DFT results

Formula  System  Theory  Remark  Result
Cl/Si(001)-(2×1), Cl-covered everywhere but the reaction site  reaction GeH4(g) → GeH3* + H* (dissociative adsorption) at the two atoms of one dimer (bare Si and bare Si), 2.36 nm² supercell  transition-state theory on HSE06-D3(BJ)//r2SCAN+rVV10 with a ωB97M-V cluster correction  r2SCAN+rVV10 missed its lab check on barriers  log10 k (s⁻¹) for barrier crossing from the adsorbed state, 800 °C 10.6; log10 k (s⁻¹) for barrier crossing from the adsorbed state, 1000 °C 10.9
α-cristobalite SiO2(101) surface with 4.9 single silanol groups/nm²  reaction O-SiH3* + NH2 → O-SiH2* + NH3 (hydrogen abstraction by a radical; following O-H* + SiH3(NiPr2) → O-SiH3* + HNiPr2; the grafted Si is bonded to one O of the surface), cell area 1.63 nm²  transition-state theory on HSE06-D3(BJ)//r2SCAN+rVV10  not checked against measurements; depends by tenths of an eV on whether the radical is hydrogen-bonded; depends on whether the radical takes a hydrogen bond  log10 k for the surface reaction of the adsorbed reactant (k in s⁻¹, 300 °C) 9.5; log10 k for the surface reaction of the adsorbed reactant (k in s⁻¹, 400 °C) 9.7